First-principles data

crystal  symmetry  system  theory  remark  result
Mn$_2$PtNi  Pmmm  -  vdW-DF-cx  -  density of states within about 0.2 eV of the Fermi level 0.590 states/eV per atom; mean Fermi velocity 4.028 10⁵ m/s; spin polarisation near the Fermi level -38.26 %; largest spin moment on one atom 3.726 μB
Hg₂AsBr  P3m1, no. 156  in the Hg₂AsCl lattice  TPSS  -  density of states within about 0.2 eV of the Fermi level 0.257 states/eV per atom; mean Fermi velocity 7.167 10⁵ m/s
LaPd$_2$Ge$_2$  I4/mmm  sheared by +2.25% between the [100] and [001] axes  r²SCAN  -  density of states within about 0.2 eV of the Fermi level 0.508 states/eV per atom; energy relative to the unstrained cell 1.644 meV/atom; shear stress 1.190 GPa
LiCrRu$_2$  Fm$\bar{3}$m  under biaxial strain of +0.5% in the (001) plane  GGA-PBE  -  density of states within about 0.2 eV of the Fermi level 0.825 states/eV per atom; mean Fermi velocity 3.432 10⁵ m/s; energy relative to the unstrained cell 0.488 meV/atom; mean in-plane stress, positive in tension 1.425 GPa
AuInSn$_2$  P$\bar{3}$m1  -  vdW-DF-cx  -  density of states within about 0.2 eV of the Fermi level 0.367 states/eV per atom; mean Fermi velocity 9.327 10⁵ m/s
VAsCl  P3m1  under biaxial strain of +3% in the (0001) plane  r²SCAN  -  density of states within about 0.2 eV of the Fermi level 0.533 states/eV per atom; spin polarisation near the Fermi level 48.29 %; largest spin moment on one atom 1.095 μB
HfZrCN  R3m  -  TPSS  -  density of states within about 0.2 eV of the Fermi level 0.242 states/eV per atom; mean Fermi velocity 8.535 10⁵ m/s
RuN  P$\bar{6}$2m  cell parameters taken from TaN  GGA-PBE  -  density of states within about 0.2 eV of the Fermi level 1.023 states/eV per atom; spin polarisation near the Fermi level 5.93 %; largest spin moment on one atom 0.567 μB
cubic EuTiO$_3$  -  -  GGA-PBE  doubtful  density of states within about 0.2 eV of the Fermi level 0.793 states/eV per atom; spin polarisation near the Fermi level 73.89 %
Pt3SSe5  P3m1  +3% biaxial strain in the (0001) plane  GGA-PBEsol  -  density of states within about 0.2 eV of the Fermi level 0.221 states/eV per atom
NiCoAl  F$\bar{4}$3m  under biaxial strain of -2.25% in the (001) plane  vdW-DF-C09  -  density of states within about 0.2 eV of the Fermi level 1.556 states/eV per atom; mean Fermi velocity 1.636 10⁵ m/s; spin polarisation near the Fermi level -65.54 %; largest spin moment on one atom 0.660 μB
RuRh4Al5  P4/m  -  PW91  -  density of states within about 0.2 eV of the Fermi level 0.158 states/eV per atom
η-AuSn$_4$  Ccce  -  DFT-LDA  -  density of states within about 0.2 eV of the Fermi level 0.445 states/eV per atom
LaO  Fm-3m  -  GGA-PBEsol  doubtful  density of states within about 0.2 eV of the Fermi level 0.484 states/eV per atom
ordered In$_{0.8}$Ga$_{0.2}$As$_{0.2}$Sb$_{0.8}$  R3m  -  vdW-DF-cx  -  density of states within about 0.2 eV of the Fermi level 0.035 states/eV per atom
theta-CuGa$_2$  -  uniaxially strained by +0.5% along [110]  GGA-PBE  -  density of states within about 0.2 eV of the Fermi level 0.272 states/eV per atom; mean Fermi velocity 10.96 10⁵ m/s; energy relative to the unstrained cell 0.140 meV/atom; uniaxial stress, positive in tension 0.567 GPa